CaSO (space group Imm2) by DFT-PBEsol (remark: doubtful: the cell and its end members may not have kept one structure) -> mixing energy relative to CaO2 and CaS2 in the Immm structure -83.03 meV per atom
Na4GaI5 (space group C2/m), (010) surface, 9.1 Å film by N12 -> CBM depth below vacuum 1.94 eV
ScPt2Ag (space group I4/mmm), Cd_Ag center, 1 out of 8 by SG4 -> density of electronic states g(E) within roughly 0.4 eV on either side of the Fermi level 0.360 states/eV per atom
Ti5RhPd4 (space group P4/mmm) by DFT-r2SCAN -> lattice parameter a 2.850 angstrom, length of lattice vector c 18.74 angstrom, density ρ 8.376 g cm⁻³, average nearest-neighbor distance ⟨dNN⟩ 2.738 angstrom, minimum interatomic distance 2.673 angstrom
Ga6P4AsSb (space group Pm), v_P× center (site 2 of 4), relative to the pure elements, supercell of 24 atoms by DFT-r2SCAN -> E_f 3.27 eV
CrPd3Au2 (space group C2/m), Mo_Cr center, 1 out of 6 by DFT-PBEsol (remark: not the ground state; doubtful) -> ΔE_sub -0.15 eV
TiIr2In (space group I4/mmm), N_i× center, relative to the pure elements, supercell of 32 atoms by DFT-HSE06 (remark: doubtful: it includes the strain energy of another functional's geometry) -> E_f 2.02 eV
BiInSb2Te6, As_Te center (next to 1 In and 2 Sb) in a sheet, 1 out of 12 by HLE17 (remark: doubtful) -> vacuum work function 6.34 eV
K3CrO8 (space group I-42m), O_i× center, supercell size: 24 atoms by PBEsol+U -> total spin magnetic moment of the cell 2 μB, largest local spin magnetic moment μ_spin 1.399 μB
LaYMo2O8 (space group I-4m2) by DFT-HSE06 (remark: doubtful: it includes the strain energy of another functional's geometry) -> mixing energy relative to LaMoO4 and YMoO4 in the I41/amd structure 15.65 meV per atom
InAl2P3 (space group R3), Ge_Al center (site 1 of 2), 1 out of 16 by DFT-r2SCAN -> ΔE_sub 2.32 eV
LuScH2O2Se2 (space group Pm) by BEEF-vdW -> average electron effective mass 1.30 mₑ
Cs2SeCl6 (space group Fm-3m) by DFT-HSE06 -> lattice parameter a 10.56 angstrom, density ρ 3.141 g cm⁻³, average nearest-neighbor distance ⟨dNN⟩ 2.702 angstrom, minimum interatomic distance 2.405 angstrom; vs experiment: a = 10.28 Å (K2PtCl6 type (J1_1))
W3VS7Se (space group P3m1), Sb_Se center, 1 out of 4 by rVV10 -> ΔE_sub 2.08 eV
ZrSn2S2Se4 (space group C2/m) by rVV10 -> mean atomic volume 25.9 Å³ per atom
lithium orthotantalate (space group P2/c), Pt_Li center (site 3 of 3), 1 out of 12 by DFT-HSE06 -> calculated HOMO-LUMO gap 2.328 eV, total spin magnetic moment of the cell 1 μB, largest local spin magnetic moment μ_spin 0.660 μB
FeAsSe (space group P2_1/c) by DFT (LDA) (remark: doubtful: it includes the strain energy of another functional's geometry) -> formation energy per atom -0.39 eV atom⁻¹
Pt3Cu2(10-10) surface (space group P-3m1), 7.0 Å thick layer by DFT (LDA) -> vacuum work function 5.37 eV
Mg4GaSn(101) surface (space group P4/mmm), 3.8 Å thick layer by HISS -> vacuum work function 3.77 eV
Mn7As2P2 (space group Amm2) by DFT-r2SCAN -> density ρ 6.618 g cm⁻³, average nearest-neighbor distance ⟨dNN⟩ 2.382 angstrom, lattice parameter a 3.391 angstrom, b 7.172 angstrom, length of lattice vector c 12.31 angstrom, mean P–neighbor distance (8 nearest neighbors) 2.480 angstrom
In2PSb (space group Amm2), (110) surface, 3.6 Å film by DFT-PBEsol -> calculated band gap 0.00 eV
Mg4Zn2S4TeSe (space group Cm) by DFT-r2SCAN -> mean atomic volume 23.7 Å³ per atom
Hf4Zr2CN5 (space group C2/m), C_N× center (site 3 of 3), supercell size: 36 atoms by DFT-r2SCAN -> mean outward NN displacement Δr around the defect -0.027 angstrom, largest atomic shift in the host crystal 0.033 angstrom
La2In2Zn2TeSe5 (space group Pm) by DFT-HSE06 -> bulk modulus B 17 GPa
MgRuGa2(010) surface (space group P2_1/c), 11.1 Å thick layer by BEEF-vdW (remark: doubtful: it includes the strain energy of another functional's geometry) -> surface energy σ 1.41 J m⁻²
hcp titanium(10-11) surface, 19.8 Å thick layer by DFT-PBEsol -> surface energy σ 2.12 J m⁻²; vs experiment: Ti (P63/mmc): mean surface energy = 1.7 J/m²
Ti4SnC2P (space group P-6m2) by PET-OMat-S (machine-learned potential) -> mean atomic volume 13.8 Å³ per atom
CoNi2 (space group Immm), (001) surface, 3.7 Å film by DFT-r2SCAN (remark: doubtful: it includes the strain energy of another functional's geometry) -> surface energy σ 2.50 J m⁻²
Hf3Pt2PdZnIn2 (space group Cm), neutral Zn-on-Hf antisite (13-fold site), 27-atom cell, from the pure elements by MACE-MPA-0 (machine-learned potential) (remark: doubtful: a label or description may not fit the structure that was computed) -> E_f 1.33 eV
Sc3Al3SiN5 (space group Cm), dopant pair: middle by DFT-PBEsol (remark: doubtful: the cells may differ in a second way, such as a distortion that only some of them made, so their differences needn't come from the stated change) -> binding energy Eb of the defect pair (negative for attraction) -3.309 eV
Ga2Al2P3Sb (space group Pm), Zn_Ga center (next to 3 P and 1 Sb), 1 out of 8 by PET-OMat-S (machine-learned potential) -> ΔE_sub 0.34 eV
NbFeP (space group Pnma) by r2SCAN-L -> calculated band gap 0.00 eV